Task: estimate the ωB97M-V//ωB97X-D3(BJ) result for the gas-phase dissociation CF3CH2OH⁻ (in loosely held pieces) → CF3 + CH2OH⁻ (parent molecule: 2,2,2-trifluoroethanol) (remark: not checked against measurements; the ion is at best metastable).
Answer: E_diss at 0 K 4.02 eV

Task: estimate the DFT (PBEsol) result for Ru substituting for Ni at the Σ9 (221)[1-10] symmetric tilt grain boundary in CsCl-type NiAl (one solute atom per 0.74 nm²) (remark: not checked against measurements).
Answer: ΔE_seg for the lowest-energy segregation site, bulk NiAl substitutional reference (negative = attractive) 0.07 eV

Task: estimate the r2SCAN molecular dynamics result for one impact of a neutral 25 eV Cl atom on uncovered W(110) substrate (incident along the normal, on a line that passes 0.87 Å from W at the top and 0.84 Å from W 2.1 Å below the top, slab at 0 K) (remark: one trajectory, not a mean).
Answer: maximum depth reached by the incident Cl (zero at the highest slab atom, positive into the slab) -1.00 Å, r_min(projectile–W) over the trajectory 1.53 Å and maximum recoil energy of any W target atom 7.53 eV

Q: What does scalar-relativistic Hartree-Fock give for the Co–Xe pair (neutral atoms, isolated) (lowest electronic state found, relative to the separate atoms) (remark: not checked against measurements)?
A: The energy relative to the separated atoms at R = 0.3 Å is 8963.6 eV, the energy relative to the separated atoms at R = 0.35 Å is 6041.7 eV, the energy relative to the separated atoms at R = 0.4 Å is 4241.7 eV, the energy relative to the separated atoms at R = 0.45 Å is 3030.2 eV, the energy relative to the separated atoms at R = 0.5 Å is 2161.9 eV and the energy relative to the separated atoms at R = 0.6 Å is 1170.1 eV.

Q: What does PBEsol on HSE06 geometries give for a Li-for-Zn substitution complexed with a H interstitial in IGZO (P2/m, No. 10) (Ga and Zn ordered in rows, charge +1, spin 1/2, about C1 symmetry, nucleus: Zn with 4 O at 1.93 to 1.98 Å, 2.53 Å from the atom with the most spin) (remark: the isotropic part lacks core polarization)?
A: The a_iso(⁶⁷Zn) is -9.78 MHz and the ⁶⁷Zn anisotropic hyperfine constant b (A∥ = a + 2b) is 3.07 MHz.

Task: estimate the ωB97M-V/C-PCM//B3LYP-D4 result for the aqueous cleavage of the Si-C bond of SiF3-CH3 (a cluster model of a low-k organosilicate) by HF2⁻ (no further explicit waters, etchant at 1 mol/L, associative path) (remark: this method missed its lab check; no saddle was found, so a constrained structure stands in for it; in ωB97M-V/SMD it lies below a neighboring minimum, so is no barrier from that side; with so few waters the separated reactants lie too high, so the etchant seems too reactive).
Answer: Gibbs free energy of the first transition state (Si-F bond formation) relative to the separated reactants at 25 °C 25.1 kJ/mol

Task: estimate the RPBE-D3//r2SCAN+rVV10 result for AlMe2Cl adsorbed on Si0.5Ge0.5(100)-(2×1), with one H on each dimer atom (coverage 0.82 per nm², intact) (remark: not checked against measurements; one random arrangement of the alloy; counts from the monomer, though the vapour can be largely dimers).
Answer: E_ads (negative for stable adsorption) -0.57 eV

Task: estimate the RPBE//rev-vdW-DF2 result for the reaction Rh(EtCp)(chd)* → Rh(EtCp)* + chd* on Rh(111) (chd: 1,3-cyclohexadiene) (remark: a much lower path may exist; DFT didn't follow the whole path; the reactant is unbound in this method, so this means little).
Answer: forward activation barrier from the adsorbed reactant 2.79 eV